trigonal W2TaSe4Te2 in P3m1, No. 156
functional: r²SCAN+rVV10
E_f: -0.46 eV atom⁻¹

Fe3Co3Cu4 in P3m1
functional: PBEsol
E_f: 0.09 eV atom⁻¹